Calculated properties

(1 0 0)-oriented BaCa<sub>2</sub>Au<sub>2</sub> surface in I4/mmm, 4.8 Å slab
functional: DFT-HSE06
remark: doubtful
N(E) within ~0.2 eV of E<sub>F</sub>: 0.675 states/eV per atom

Ta8Cr in I4/mmm, (110) surface, 6.9 Å film
functional: r2SCAN+rVV10
N(E) within ~0.2 eV of E<sub>F</sub>: 1.242 states/eV per atom

(11-20)-oriented La<sub>4</sub>N<sub>2</sub>O surface in R-3m, 7.2 Å slab
functional: DFT-PBEsol
N(E) within ~0.2 eV of E<sub>F</sub>: 0.732 states/eV per atom

(0 1 0)-oriented Sc<sub>6</sub>PAs<sub>5</sub> surface in C2/m, 17.1 Å slab
functional: DFT-HSE06
N(E) within ~0.2 eV of E<sub>F</sub>: 0.126 states/eV per atom

Cu3Al in P3m1, (11-20) surface, 4.0 Å film
functional: HISS
N(E) within ~0.2 eV of E<sub>F</sub>: 0.356 states/eV per atom

W3MoCr2 in P4/mmm
functional: DFT-PBEsol
N(E) within ~0.2 eV of E<sub>F</sub>: 0.569 states/eV per atom
shear modulus (VRH average): 133.6 GPa
Young's modulus (Voigt–Reuss–Hill average): 348.9 GPa
elastic constant C<sub>11</sub>: 521.6 GPa
elastic constant C<sub>12</sub>: 173.6 GPa
elastic constant C<sub>13</sub>: 195.6 GPa

(10-10)-oriented Cu<sub>11</sub>Al surface in P-62m, 11.4 Å slab
functional: DFT-r2SCAN
remark: doubtful
N(E) within ~0.2 eV of E<sub>F</sub>: 0.347 states/eV per atom

Mg<sub>4</sub>Ag<sub>5</sub>Zn in P4/mmm
functional: HSE12
N(E) within ~0.2 eV of E<sub>F</sub>: 0.218 states/eV per atom

ScHfAu4, (010) film, about 9 Å thick ({100} on the underlying tetragonal axes), with Pt for the outermost Au
functional: DFT-r2SCAN
N(E) within ~0.2 eV of E<sub>F</sub>: 0.579 states/eV per atom

ScGeTe, (100) film, roughly 10 angstroms thick, using the ordered phase's crystallographic axes
functional: DFT-HSE06
remark: doubtful
N(E) within ~0.2 eV of E<sub>F</sub>: 0.400 states/eV per atom

V<sub>5</sub>MnRu<sub>4</sub> in P4/mmm
functional: BEEF-vdW
N(E) within ~0.2 eV of E<sub>F</sub>: 1.400 states/eV per atom

(1 0 0)-oriented SrNbIr surface in P4/nmm, 11.3 Å slab
functional: DFT-r2SCAN
N(E) within ~0.2 eV of E<sub>F</sub>: 0.994 states/eV per atom

SrIrNiSb2 in P4/nmm, (100) surface, 6.8 Å film
functional: HISS
N(E) within ~0.2 eV of E<sub>F</sub>: 0.538 states/eV per atom

NbIr, (001) film, ~10 Å thick
functional: DFT-r2SCAN
remark: doubtful
N(E) within ~0.2 eV of E<sub>F</sub>: 0.606 states/eV per atom

(1 0 0)-oriented Hf<sub>2</sub>Ti<sub>3</sub>Ge<sub>4</sub> surface in P2<sub>1</sub>/c, 12.9 Å slab
functional: EV93
N(E) within ~0.2 eV of E<sub>F</sub>: 0.735 states/eV per atom

Ti<sub>4</sub>Pt<sub>5</sub>Zn in P4/mmm
functional: vdW-DF2
N(E) within ~0.2 eV of E<sub>F</sub>: 0.921 states/eV per atom

(1 0 0)-oriented Zr<sub>4</sub>Zn<sub>2</sub>S surface in C2/m, 8.9 Å slab
functional: DFT-r2SCAN
N(E) within ~0.2 eV of E<sub>F</sub>: 1.040 states/eV per atom

TiW<sub>3</sub> in Immm
functional: MS-B86bl
N(E) within ~0.2 eV of E<sub>F</sub>: 0.726 states/eV per atom
average v<sub>F</sub>: 4.502 10⁵ m/s

YAgAl<sub>4</sub>Ge<sub>2</sub> in R-3m
functional: DFT-r2SCAN
N(E) within ~0.2 eV of E<sub>F</sub>: 0.181 states/eV per atom

BaCu<sub>2</sub>Al, (11-20) film, thickness t ≈ 13 Å (ordered-cell indices), Ca substitution at the outermost Ba sites
functional: DFT-r2SCAN
remark: doubtful
N(E) within ~0.2 eV of E<sub>F</sub>: 0.674 states/eV per atom

Fe<sub>5</sub>Pt<sub>5</sub>Pd<sub>2</sub>, (100) film, thickness t ≈ 12 Å (ordered-cell indices), Mn substitution at the outermost Fe sites
functional: DFT-r2SCAN
N(E) within ~0.2 eV of E<sub>F</sub>: 0.702 states/eV per atom
DOS spin polarization near E<sub>F</sub>: -44.21 %
max. atomic spin moment m<sub>s</sub>: 4.204 Bohr magnetons

(10-10)-oriented LaNi<sub>2</sub>In surface in R-3m, 7.7 Å slab
functional: DFT-PBEsol
N(E) within ~0.2 eV of E<sub>F</sub>: 0.674 states/eV per atom

(1 0 0)-oriented YPt<sub>2</sub>Cu<sub>2</sub> surface in I4/mmm, 5.6 Å slab
functional: r2SCAN+SOC
remark: doubtful
N(E) within ~0.2 eV of E<sub>F</sub>: 0.300 states/eV per atom

(1 1 0)-oriented AgCu<sub>2</sub> surface in I4/mmm, 3.8 Å slab
functional: DFT-PBEsol
N(E) within ~0.2 eV of E<sub>F</sub>: 0.335 states/eV per atom

BaRuIrAs<sub>2</sub>, (100) film, t ≈ 8 Å, outermost Ru atoms replaced with Rh
functional: DFT-PBEsol
N(E) within ~0.2 eV of E<sub>F</sub>: 0.551 states/eV per atom

Co3Pt4Ni2 in C2/m, (100) surface, 7.8 Å film
functional: DFT-PBEsol
N(E) within ~0.2 eV of E<sub>F</sub>: 1.210 states/eV per atom
DOS spin polarization near E<sub>F</sub>: -60.01 %
max. atomic spin moment m<sub>s</sub>: 2.043 Bohr magnetons

(1 1 0)-oriented Mn<sub>2</sub>Fe<sub>3</sub>Co<sub>2</sub> surface in C2/m, 7.6 Å slab
functional: DFT-r2SCAN
N(E) within ~0.2 eV of E<sub>F</sub>: 0.696 states/eV per atom
DOS spin polarization near E<sub>F</sub>: -56.82 %
max. atomic spin moment m<sub>s</sub>: 3.925 Bohr magnetons

SrZnGa in Imm2
functional: r2SCAN+SOC
N(E) within ~0.2 eV of E<sub>F</sub>: 0.405 states/eV per atom

IrRhNi2Al4 in P4/mmm, (110) surface, 6.2 Å film
functional: DFT-r2SCAN
remark: doubtful
N(E) within ~0.2 eV of E<sub>F</sub>: 0.469 states/eV per atom

α-iron disilicide
functional: OFR2
N(E) within ~0.2 eV of E<sub>F</sub>: 0.406 states/eV per atom
average v<sub>F</sub>: 2.348 10⁵ m/s

(1 1 0)-oriented Sc<sub>5</sub>GaTe<sub>4</sub> surface in I4/m, 12.9 Å slab
functional: r2SCAN+SOC
N(E) within ~0.2 eV of E<sub>F</sub>: 0.529 states/eV per atom

(11-20)-oriented CaNbB<sub>4</sub> surface in P6/mmm, 4.6 Å slab
functional: DFT-r2SCAN
remark: doubtful
N(E) within ~0.2 eV of E<sub>F</sub>: 0.254 states/eV per atom